DFT results

[RPBE on r²SCAN geometries] P on Cu's site in amorphous Cu50Ta50, mean over sites (remark: the same calculation in r2SCAN missed its lab check; a learned potential made the glass; only 1 site gave a value; sites were chosen for an easy hop of the host's atom): ΔQ relative to Cu self-diffusion (ΔEm − Eb, vacancy mechanism, Eb > 0 for attraction) = 0.40 eV